{"compound": "(111)-oriented CoSi2 with a bare surface ending in the atomic planes Si, Co, Si", "system": "I atom (bonded to Co and Si of the surface) of reacted TiI4 (split into I3Ti (on Co and Si) and I (on Co and Si)), 0.91 nm⁻² coverage", "method": "r2SCAN ΔSCF on r2SCAN+rVV10 geometries", "remark": "not checked against measurements; other products may be lower", "core-level I 3d5/2 binding-energy shift (relative to I bonded to Ti in gaseous titanium tetraiodide, after adding the adsorbate-free surface's work function) [eV]": -1.39, "initial-state part of the I 3d5/2 shift (relative to I bonded to Ti in gaseous titanium tetraiodide, after adding the adsorbate-free surface's work function) [eV]": 0.95, "final-state (screening) part of the I 3d5/2 shift (relative to I bonded to Ti in gaseous titanium tetraiodide, after adding the adsorbate-free surface's work function) [eV]": -2.34}
{"compound": "clean (010) face of orthorhombic NiSi (Pnma, shortest axis b)", "system": "I atom (bonded to Si, and to 2 Ni of the surface) of intact adsorbed SiI4, 0.89 nm⁻² coverage", "method": "PBEsol ΔSCF on r2SCAN+rVV10 geometries", "remark": "not checked against measurements; the thin slab distorts; the surface is metastable, as it has a lower form; partly dissociated, with a bond stretched by over 18%; at best metastable, as a reacted form is lower", "core-level I 3d5/2 binding-energy shift (relative to I bonded to Si in gaseous SiI4, after adding the adsorbate-free surface's work function) [eV]": -2.26}
{"compound": "bare cubic TaN(100), distorted", "system": "I atom (in I2Si; bonded to Si, and to Ta of the surface; one of 2 alike) of reacted SiI4 (split into I2Si (on Ta) and 2 × I (on Ta)), coverage 0.65 per nm²", "method": "PBEsol ΔSCF on r2SCAN+rVV10 geometries", "remark": "not checked against measurements; the thin slab distorts; the surface is metastable, as it has a lower form; the slab is probably too thin, so it may be 0.4 eV off; other products may be lower", "core-level I 3d5/2 binding-energy shift (relative to I bonded to Si in gaseous SiI4, after adding the adsorbate-free surface's work function) [eV]": -3.31}
{"compound": "amorphous Si2N2O surface with NH2, OH and NH densities of 1.7, 3.4 and 3.4 nm⁻², respectively", "system": "I atom (bonded to Hf) of intact adsorbed HfI4, 0.85 nm⁻² coverage", "method": "HSE06 ΔSCF on r2SCAN+rVV10 geometries", "remark": "not checked against measurements; one small patch, and a learned potential made the glass; the surface is metastable, as it has a lower form; a bond of the surface opens", "core-level I 3d5/2 binding-energy shift (relative to I bonded to Hf in gaseous HfI4) [eV]": -3.24}